Hf solute at the Σ3 (111)[11̄0] STGB in fcc Cu, substituting for Cu on the boundary plane, one solute atom per 0.66 nm² | r²SCAN (remark: this method missed its lab check) | dopant or impurity segregation energy, bulk Cu substitutional site as zero (negative if trapped) 0.08 eV